Calculated properties

reaction Ru(C6H6)(chd)* → Ru(C6H6)* + chd* on Ru(0001) precovered with 7.5 CO per nm², 1.59 nm² cell, chd: 1,3-cyclohexadiene; RPBE//rev-vdW-DF2 (remark: the barrier may be too high, as the path starts above the reactants' lowest state; the path may rise further; only an estimate, as no saddle converged; the reactant is unbound in this method, so this means little); activation barrier from the adsorbed reactant 2.78 eV
dissociation of adsorbed CCO into adsorbed C2 and O on Ir(100); RPBE//rev-vdW-DF2; activation barrier from the adsorbed reactant 2.79 eV